a (0001)-oriented trigonal Nb2CBi2 surface (space group P-3m1) was studied in r2SCAN (remark: on (0001), next to Bi and Nb), where its DFT-r2SCAN reaction barrier for H2 dissociation starting from the free molecule and clean surface equals 2.82 eV, its E_TS for H2 dissociation in r2SCAN equals 2.82 eV and its E_ads(dissociated H2, adjacent fragments, r2SCAN) equals 1.98 eV.